ωB97M-V/SMD//B3LYP-D4 run on the aqueous cleavage of the Si-H bond of SiH(SiH3)2-H (a cluster model of silicon) by OH⁻, 3 further explicit waters, etchant at 1 mol/L, associative path (remark: this method missed its lab check) finished: gas-phase electronic contribution to ΔG‡ at 25 °C = -50.0 kJ mol⁻¹, continuum solvation contribution to the Gibbs energy of activation at 25 °C = 56.9 kJ mol⁻¹, vibrational zero-point term in the activation Gibbs energy at T = 25 °C = 5.5 kJ mol⁻¹, thermal enthalpy part of the Gibbs energy barrier at 25 °C = -2.5 kJ mol⁻¹, entropy correction (-TΔS) to the Gibbs activation energy at 25 °C = 55.8 kJ mol⁻¹
ωB97M-V/SMD//B3LYP-D4 run on aqueous-phase Ge-O bond scission by H3PO4 in the SiGe oxide model cluster Ge(OH)3-OSiH3, 3 extra explicit H2O, [etchant] = 1 M, associative pathway (remark: this method missed its lab check) finished: gas-phase electronic contribution to ΔG‡ at 25 °C = -93.9 kJ mol⁻¹, continuum solvation contribution to the Gibbs energy of activation at 25 °C = 57.5 kJ mol⁻¹, vibrational zero-point term in the activation Gibbs energy at T = 25 °C = 7.8 kJ mol⁻¹, thermal enthalpy part of the Gibbs energy barrier at 25 °C = -7.3 kJ mol⁻¹, entropy correction (-TΔS) to the Gibbs activation energy at 25 °C = 74.8 kJ mol⁻¹